- Cu2HfAs2 (space group P-3m1): r2SCAN meta-GGA volume 16.9 Å³ per atom
- Ge13Sb13Te32 (space group P1): r²SCAN+rVV10 mean Bader basin volume (Ge) 21.0 Å³, mean Bader basin volume (Sb) 26.4 Å³, mean Bader basin volume (Te) 37.1 Å³
- MgRb2Br4 (space group I4/mmm): HSE06 hybrid DFT theoretical least direct gap 5.29 eV, theoretical band gap with spin-orbit coupling 4.96 eV
- ZrIrIn2 (space group Cmcm): r2SCAN meta-GGA unscreened plasma energy of free electrons 3.48 eV, least unscreened plasma energy over polarisations 2.00 eV, lowest plasmon 14.55 eV, plasmonic quality −ε1/ε2 at 633 nm 0.09, sunlight absorbed by an opaque piece 42 %, daylight through a 10 nm film 20 %
- Ga3CuNi12 (space group P4/mmm): r2SCAN meta-GGA site moments (Cu) 0.08 μB
- Ni2PtCu (space group Cmmm): r2SCAN meta-GGA net moment 0.36 μB per atom
- VU3Sb5 (space group P63/mcm), Mössbauer hyperfine parameters of 121Sb: r2SCAN meta-GGA mean isomer shift against InSb 0.63 mm/s
- Li2SrHfCl8 (space group P-1): r²SCAN + SOC valence spin splitting 0.00 meV, valence spin splitting coefficient α 0.00 eV Å, conduction spin splitting 0.00 meV, conduction spin splitting coefficient α 0.00 eV Å